corundum (Al2O3), interstitial Ni atom, defect conc. 1E20/cm³, charge 0
functional: PBEsol (partly with r²SCAN force constants) + T-matrix and Boltzmann transport
remark: the same calculation in r2SCAN missed its lab check
in-plane (⊥ c) lattice thermal conductivity at 300 K: 23.6 W/(m·K)
lattice thermal conductivity along the c axis at 300 K: 24.9 W/(m·K)

Rh(CH2CHCH2)3/Rh(111)
functional: rev-vdW-DF2
intramolecular C–H bond length of the adsorbed species: 1.24 angstrom

amorphous indium gallium zinc oxide with an atomic ratio of In:Ga:Zn = 2:3:1, O atom (neighbours Ga at 1.78 Å (which has 4 O), In at 2.05 Å (5 O), In at 2.18 Å (6 O)), pristine structure from quench run 5, 1 eV line broadening, absolute energy scale set by the measured peak of ZnO
functional: r²SCAN with half a core hole
remark: such values missed their lab check; a learned potential made the glass
O K-edge absorption onset at a cross section of 0.25 Mb: 531.91 eV
intensity-weighted mean energy of the O K-edge absorption (528–548 eV): 538.81 eV
energy position of peak 1 of 3 in the O K-edge X-ray absorption near-edge structure: 534.3 eV
O K-edge photoabsorption peak location (no. 2 of 3): 538.1 eV
photon energy at the 3rd of 3 O K-edge absorption maxima: 547.2 eV

beta-Ga2O3 [C2/m, #12], Li replacing Ga neighboring Al replacing Ga, charge +1, spin 3/2, on the Ga site with 4 O at a mean 1.84 Å and the Ga site with 6 O at a mean 2.00 Å, about C1 symmetry, nucleus: Al with 6 O at 1.87 to 2.02 Å, part of the defect, 1.94 Å from the atom with the most spin
functional: PBEsol on HSE06 geometries
remark: the ground state is unsure; the isotropic part lacks core polarization
isotropic component of the aluminum-27 hyperfine interaction: -7.36 MHz
b(²⁷Al) = (A∥ − A_iso)/2: 0.30 MHz

a 2-atom Rh cluster on Ge(100)-(2×1), with one H on each dimer atom, lowest form found, including any reaction with the surface
functional: rev-vdW-DF2
remark: the same calculation in r2SCAN+rVV10 missed its lab check; an atom lies within the surface; the lowest form lies wholly beneath the top layer; it reacts with the surface, and a lower structure may well be missing
energy released per atom when isolated adatoms aggregate into the cluster (positive if exothermic): 0.88 eV
formation energy per metal atom (reference: bulk metal): 0.63 eV

gaseous Sb(SiMe3)3, name: tris(trimethylsilyl)antimony
functional: binary-encounter-Bethe (BEB) theory on G0W0 levels//ωB97X-D3(BJ)
remark: not checked against measurements
electron energy E_max at peak ionization cross section: 64 eV

gaseous SeH(NEt2), name: (diethylamido)hydridoselenium
functional: binary-encounter-Bethe (BEB) theory on Hartree-Fock orbitals with an ωB97M-V threshold
remark: not checked against measurements
electron-impact ionisation rate coefficient for Maxwellian electrons at kT = 2 eV: 5.9e-16 m³/s
electron-impact ionisation rate coefficient for Maxwellian electrons at kT = 3 eV: 4.2e-15 m³/s
electron-impact ionisation rate coefficient for Maxwellian electrons at kT = 5 eV: 2.5e-14 m³/s
electron-impact ionisation rate coefficient for Maxwellian electrons at kT = 10 eV: 1.2e-13 m³/s

AlNi [Pm-3m, #221], relaxed [100] tensile loading at a fixed hydrostatic pressure of −2 GPa, stress and strain measured from equilibrium at that pressure
functional: RPBE
remark: not checked against measurements; in r2SCAN an instability sets in before the peak
ideal tensile strength (first maximum of the true stress): 33.6 GPa
engineering strain at the peak of the tensile stress–strain curve: 57.5 %

ordered Hf0.5Zr0.5O2 [Pc, #7], interstitial H atom neighboring W replacing Hf, polar orthorhombic phase, Hf and Zr in alternate (001) planes, charge +1, spin 1, about C1 symmetry, nucleus: Hf with 7 O at 2.04 to 2.24 Å, 3.42 Å from the atom with the most spin
functional: PBEsol on HSE06 geometries
remark: hardly checked against measurements for such a metal; the isotropic part lacks core polarization
isotropic hyperfine coupling constant of ¹⁷⁷Hf: 11.1 MHz
¹⁷⁷Hf dipolar HFC A_dip (A∥ = A_iso + 2A_dip): 0.47 MHz

bare MgO(100), ordered monolayer of the phosphonic acid C12H27O3P (R-PO(OH)2 → RPO3H* + H*, R = dodecyl, H* on a surface anion), 4.55 molecules per nm², 2 per cell
functional: rev-vdW-DF2
remark: protons moved, so the layer isn't quite the equation's product; the molecules pull a cation off the surface, and may etch it
number of gauche defects in the chains: 0 per cell
mean number of adsorbate–substrate bonds: 3.5 per molecule
mean bond length between adsorbate O and surface Mg: 2.10 angstrom

amorphous In-Zn mixed oxide with a molar In-to-Zn ratio of 2:1, In atom (neighbours O at 2.10, 2.12, 2.17 and 2.32 Å; H at 1.77 Å; nearest metal In at 2.98 Å; 1.77 Å from the defect) at an O vacancy with one H 2.8 Å away (charge -1; as H on metal; the missing O was bonded to 3 In; the metals nearest to the vacant site are In at 1.4 Å, Zn at 2.0 Å, Zn at 2.4 Å, In at 2.5 Å and Zn at 3.2 Å)
functional: r²SCAN
remark: such values missed their lab check, which had only other elements; a learned potential made the glass; the structure isn't a minimum in HSE06; it may ionize in a larger cell; metals trap two of the electrons, and in HSE06 such forms are almost never as stable as charge +1
¹¹⁵In nuclear quadrupole coupling constant (C_Q): -346 MHz
asymmetry parameter η of the electric field gradient tensor: 0.04

amorphous indium gallium zinc oxide with an atomic ratio of In:Ga:Zn = 5:1:3, O atom (bonded to 2 In and 1 Zn; 3.19 Å from the defect) at an O vacancy holding one H (charge +1; as H on metal; the missing O was bonded to 2 In and 2 Zn; nearest metals Zn at 1.8 Å, In at 2.2 Å, In at 2.2 Å, Zn at 2.9 Å and Zn at 3.5 Å)
functional: r²SCAN
remark: not checked against measurements; a learned potential made the glass; without the cell's charged background, about 0.2 eV higher per unit of positive charge; with the core hole its sign may differ
initial-state O 1s core-level shift (CLS) from the mean O binding energy in the defect-free film: -0.14 eV
defect-induced initial-state shift in the O 1s binding energy of the same atom: -0.03 eV

initial complex of MoO2(CH3)Cl with Al(CH3)3 on the gas-phase ligand-exchange pathway to MoO2(CH3)2 + Al(CH3)2Cl, in the singlet electronic state
functional: ωB97X-D3(BJ)
Mo-Cl bond length (bond that breaks during the reaction): 2.36 angstrom
Mayer bond order for the molybdenum–chlorine bond that undergoes cleavage in the reaction: 0.98
Al-C bond length (bond that breaks during the reaction): 2.35 angstrom
Mayer bond order for the aluminum–carbon bond that undergoes cleavage in the reaction: 0.26
Mo-C bond distance (bond that forms during the reaction): 2.24 angstrom
Mo-C Mayer bond order (bond formed by the reaction): 0.92

Co(tmeda)Cl adsorbed on Co(0001), tmeda: tetramethylethylenediamine
functional: optB88-vdW//rev-vdW-DF2
remark: the same calculation in rev-vdW-DF2 missed its lab check; a pose with a barely broken bond is lower; some starts fell apart, so it may be short-lived
formation energy with Co(s), CH4(g), NH3(g), HCl(g) and H2(g) as reference species: 3.20 eV

Ru(acac)2(CO)2* → Ru(acac)(CO)2* + acac* step on Ru(10-15) with 5.9 Si per 100 Å² preadsorbed, 1.69 nm² cell, acac: acetylacetonate
functional: r²SCAN+rVV10//rev-vdW-DF2
remark: the same calculation in rev-vdW-DF2 missed its lab check on clean surfaces' barriers; DFT didn't follow the whole path
forward activation barrier from the adsorbed reactant: 0.85 eV
transition-state energy referenced to the vapour-phase reactant: -1.55 eV

α-cristobalite SiO2(101) with 4.9 single silanols per nm², etch step (*O)3Si(CH3) + HCl(g) → (*O)3SiCl + CH4(g) (HCl replacing CH3), 1.63 nm² cell
functional: rev-vdW-DF2//r²SCAN+rVV10
remark: r2SCAN+rVV10 missed its lab check on barriers
activation energy from the adsorbed state: 2.01 eV

the gas-phase abstraction In(CH3)3 + O → In(CH2)(CH3)2 + OH
functional: ωB97X-D3(BJ)
length of the reacting C–H bond in the first reactant: 1.10 angstrom
C–H Mayer bond order in the first reactant (reacting bond): 0.95
Hirshfeld charge of In in the first reactant: 0.60 e
Hirshfeld charge of the reaction-site C atom in the first reactant: -0.31 e

Si3H8* on Si-terminated NbSi2(10-12) precovered by CH3* at 7.8 nm⁻², simulation cell of 1.53 nm² in the surface plane
functional: RPBE//rev-vdW-DF2
remark: the same calculation in rev-vdW-DF2 missed its lab check on clean surfaces; the surface itself rearranges; it may split as it lands; an adsorbed state may be short-lived; may include a further rebuilding of the surface; it binds differently on the clean surface
weakening of adsorption relative to the clean surface (positive if weaker): 0.32 eV

amorphous Ti35Al15N50 with one added Au atom, largest-void insertion with ionic relaxation, mean of the per-site values
functional: PBEsol on r²SCAN geometries
remark: the same calculation in r2SCAN missed its lab check; a learned potential made the glass; other atoms move most in some hops; the glass settled further at some sites; single hops understate the barrier to diffusion
single-hop diffusion barrier, easiest hop: 2.38 eV
E_sol at the saddle point of the easiest hop, referenced to bulk Au: 3.14 eV

Al5Y3O12 garnet, Pb replacing Y, optimal growth conditions for doping, Pb at -1.39 eV and Y at -8.43 eV on a chemical-potential scale where the pure elements are 0
functional: r²SCAN with HSE06 band edges
remark: not checked against measurements
formation energy (charge +1, Fermi level at VBM): -1.40 eV
formation energy (charge -1, Fermi level at VBM): 4.06 eV
defect formation energy at mid-gap: 0.93 eV

AlN (wurtzite), Ca content 16.7% and Ti content 16.7% of cation sites, (0001) film, εxx = εyy = -1%, single SQS cell (Al32Ca8Ti8N48), lowest unconstrained switching pathway found, 48 f.u. switched
functional: HSE06 on r²SCAN+rVV10 geometries
calculated bandgap (at the transition state): 2.68 eV

(110) facet of CuCl, ligand transfer Cl* + Hdmae → dmae* + HCl (dmae = 2-dimethylaminoethoxide), which hands dmae to a top Cu atom (originally bonded to 3 Cl), lateral cell area of 1.60 nm²
functional: r²SCAN+rVV10
remark: this method missed its lab check on barriers; a bond has opened before the start, over an unknown barrier; a lower path may exist; other bonds change too; the saddle may be that of another motion; the whole slab distorted, so it may not be the real surface
activation energy from the adsorbed state: 1.79 eV

gaseous Sc(OAc)3, name: tris(acetato)scandium
functional: ωB97X-D3(BJ)
central atom–ligand distance d(Sc–O): 2.128 angstrom
smallest ∠(O–Sc–O): 62 degrees
∠(O–Sc–O)_max: 153 degrees

surface reaction MoOCl4_ads → MoCl4_ads + O_ads on Mo(321) with 5.4 × 10¹⁴ cm⁻² of preadsorbed Al, simulation cell of 1.11 nm² in the surface plane
functional: r²SCAN+rVV10//rev-vdW-DF2
remark: the same calculation in rev-vdW-DF2 missed its lab check on clean surfaces' barriers; the clean surface's value is doubtful
ETS(covered) − ETS(clean), both relative to the gas phase: 2.14 eV

NiCp2 adsorbed on Ni/Si-terminated NiSi(111) precovered with 5.2 CH3 per nm², simulation cell of 1.54 nm² in the surface plane
functional: RPBE//rev-vdW-DF2
remark: the same calculation in rev-vdW-DF2 missed its lab check on clean surfaces
adsorption energy (negative values indicate binding): 1.27 eV
weakening of adsorption relative to the clean surface (positive if weaker): 1.94 eV

aqueous Ta-O scission with NH3 as the etching species (TaO(OH)2-OTaO(OH)2 cluster for Ta2O5), plus 3 explicit H2O, etchant conc. 1 M, route beginning with attachment of the incoming group to the metal
functional: r²SCAN-D4/SMD//B3LYP-D4
remark: this method missed its lab check; the change with temperature is unreliable; the metal has fewer neighbors than in many solids, so may react far more easily than its film; the metal may hold too few waters; ωB97M-V's barriers on metals are below measured ones; forms with a further bridge, which can be much lower, were left out
log10(k_Eyring/s⁻¹) per bond at 80 °C with 1 mol/L etchant: 3.0

amorphous In2O3, O atom (bonded to 3 In; 3.66 Å from the defect) at interstitial H (charge +1; as a hydroxyl; nearest metals In at 2.4 Å, In at 2.7 Å, In at 2.8 Å, In at 2.9 Å and In at 3.7 Å)
functional: LAK on r²SCAN geometries
remark: such values missed their lab check; a learned potential made the glass
¹⁷O QCC (C_Q): 4.40 MHz

ZrSiO4 [I41/amd], Al on Si's site next to interstitial H, in its lowest form at each charge
functional: HSEsol
remark: the supercell may bias an open shell's anisotropy; not checked against measurements
dE_f/dε_∥ ((001) biaxial strain, tension positive, charge state +1, EF = E_VBM): -65 meV/%
strain sensitivity of the defect formation energy under [100] uniaxial tensile stress, signed minimum over orientations (q = +1, Fermi level at VBM): -32 meV/%
maximum strain derivative of the defect formation energy over orientations, uniaxial tension along [100], charge state +1, Fermi level at the VBM: -30 meV/%

Cu [Fm-3m, #225], Mn_Cu–Ru_Cu defect pair, 108-site cell, d_pair = 2.50 Å, site-to-site distance 2.53 Å, 4 host neighbors in common
functional: PBEsol on rescaled r²SCAN geometries
remark: the same calculation in r2SCAN missed its lab check on indium's pairs in Cu and Ag
pair binding energy (positive when binding is favorable): 0.281 eV

CuAu-I ordered In0.5Ga0.5As, Pt replacing Ga, In and Ga in alternate (001) planes (the real alloy is mostly random), charge -1, atom: In with 4 As at 2.63 to 2.65 Å, 4.1 Å from the defect
functional: HSE06 ΔSCF on r²SCAN geometries
remark: such values missed their lab check, which had only other elements; one k-point can split like atoms by about 0.3 eV
In 3d XPS chemical shift relative to the defect-free host: -0.29 eV

amorphous Ga-Zn oxide (Ga:Zn = 1:2), O atom (bonded to 1 Ga and 2 Zn; 3.92 Å from the defect) at an O vacancy (charge 0; the missing O was bonded to 1 Ga and 3 Zn; nearest metals Zn at 1.6 Å, Zn at 1.7 Å, Ga at 1.8 Å, Zn at 2.3 Å and Zn at 3.5 Å)
functional: r²SCAN
remark: not checked against measurements; a learned potential made the glass; with the core hole its sign may differ
initial-state O 1s core-level shift (CLS) from the mean O binding energy in the defect-free film: -0.82 eV
defect-induced initial-state shift in the O 1s binding energy of the same atom: -0.02 eV

amorphous indium gallium zinc oxide with an atomic ratio of In:Ga:Zn = 1:3:6, Zn atom (bonded to 4 O; 2.87 Å from the defect) at interstitial H (charge -1; as H on metal; nearest metals Zn at 1.7 Å, Ga at 1.9 Å, Ga at 2.8 Å, In at 2.8 Å and Zn at 2.9 Å)
functional: r²SCAN
remark: not checked against measurements; a learned potential made the glass; usually not the lowest form at this charge; without the cell's charged background, about 0.2 eV higher per unit of positive charge; with the core hole its sign may differ
initial-state Zn 1s core-level shift (CLS) from the mean Zn binding energy in the defect-free film: 0.29 eV
defect-induced initial-state shift in the Zn 1s binding energy of the same atom: -0.02 eV